Crystal  Symmetry  Theory  Result
RhMnP  Pnma, No. 62  PET-OMat-S (machine-learned potential)  Voigt–Reuss–Hill shear modulus 56.59 GPa; VRH Young's modulus 153.0 GPa; Poisson's ratio (Hill) 0.351; longitudinal acoustic velocity (polycrystalline average) 5.575 km/s; v_t (polycrystal) 2.669 km/s; Debye temperature (elastic) 378.5 K
A-type La2O3  -  DFT (r2SCAN)  Voigt–Reuss–Hill shear modulus 42.72 GPa; VRH Young's modulus 114.8 GPa; C11 212.4 GPa; C12 127.0 GPa; C13 85.19 GPa; C33 133.8 GPa